{"formula": "F-43m CuBr(100) on Cmcm Sr3Sn2O7(100)", "xc": "r2SCAN+rVV10 with HSE06 band edges", "valence offset (film less substrate) [eV]": 2.05, "conduction offset (film less substrate) [eV]": 0.107}
{"formula": "Fm-3m BaS (100)/I4/mmm Ca4P2O (001) heterojunction", "xc": "r2SCAN+rVV10 with HSE06 band edges", "valence offset (film less substrate) [eV]": -1.33, "conduction offset (film less substrate) [eV]": -0.298}
{"formula": "Pbam Pb3O4 (100)/Ia-3 Lu2O3 (100) heterojunction", "xc": "r2SCAN+rVV10 with HSE06 band edges", "valence offset (film less substrate) [eV]": 0.458, "conduction offset (film less substrate) [eV]": -3.52}
{"formula": "F-43m GaSb(110) on P63/mmc SrIn2P2(10-12), fit 2", "xc": "r2SCAN+rVV10 with HSE06 band edges", "valence offset (film less substrate) [eV]": -0.0194, "conduction offset (film less substrate) [eV]": -0.407}
{"formula": "C2/c SrGeO3 (10-1)/P21/m Zn3Mo2O9 (10-2) heterojunction, lattice match 2", "xc": "r2SCAN+rVV10 with HSE06 band edges", "valence offset (film less substrate) [eV]": -0.224, "conduction offset (film less substrate) [eV]": 0.640}
{"formula": "R-3m AgScO2 (01-12)/Fd-3m Si (110) heterojunction", "xc": "r2SCAN+rVV10 with HSE06 band edges", "valence offset (film less substrate) [eV]": -2.13, "conduction offset (film less substrate) [eV]": 0.275}
{"formula": "Pnma SrTa2O6 (001)/Fm-3m PbSe (110) heterojunction", "xc": "r2SCAN+rVV10 with HSE06 band edges", "valence offset (film less substrate) [eV]": -3.35, "conduction offset (film less substrate) [eV]": 1.14}
{"formula": "F-43m BeS(110) on I-42d CdSnAs2(110)", "xc": "r2SCAN+rVV10 with HSE06 band edges", "valence offset (film less substrate) [eV]": -2.08, "conduction offset (film less substrate) [eV]": 1.81}